DFT results

orthorhombic V3Mn6AlGa2 (Immm) by r2SCAN+rVV10 (remark: doubtful) → net magnetic moment μ 1.09 Bohr magnetons per atom
monoclinic GeCu2O4 (C2/c), +2.4% [100] uniaxial strain by B1WC → net magnetic moment μ 0.00 Bohr magnetons per atom